Calculated properties

Q: What does ωB97M-V//ωB97X-D3(BJ) give for gaseous AgS⁺ (cation of: silver monosulfide)?
A: The ground state multiplicity M is 3.